First-principles data

Within LAK ΔSCF on r²SCAN geometries, a Ga atom (with a share of the trapped electrons; neighbours O at 1.85, 1.91 and 1.97 Å; nearest metal Zn at 2.51 Å; 4.21 Å from the defect) at interstitial H (charge -1; as a hydroxyl; nearest metals Ga at 2.4 Å, Ga at 2.6 Å, Zn at 2.6 Å, Ga at 2.7 Å and Zn at 2.9 Å) in a-GaZnO (Ga:Zn = 5:1) (remark: not checked against measurements; a learned potential made the glass; metals trap two of the electrons; includes a lasting rearrangement of the glass; without the cell's charged background, about 0.2 eV higher per unit of positive charge) is found to have a gallium 2p core-level binding energy minus its mean value in the film without defects of -0.19 eV.